{"compound": "F-43m SiGe with [Mn_Ge] = 1.5×10²¹ cm⁻³ (6.25% of Ge sites)", "system": "ordered alloy, neutral dopants in a periodic supercell, undoped r2SCAN lattice parameters, without SOC", "method": "LAK on r2SCAN geometries", "remark": "not checked against measurements; its carriers are neither clearly free nor bound; the valence band edge is ill-defined", "mean energy of the minority-spin Mn d level in the conduction band above the valence band edge [eV]": 1.77, "bottom of the Mn d level in the conduction band in the minority-spin channel, referenced to the valence band maximum [eV]": 0.91, "top of the minority-spin Mn d-derived conduction-band states, measured from the valence band maximum [eV]": 3.33, "filling of the minority-spin CB level with Mn d character [%]": 0.0, "share on Mn of the minority-spin Mn d level in the conduction band [%]": 57}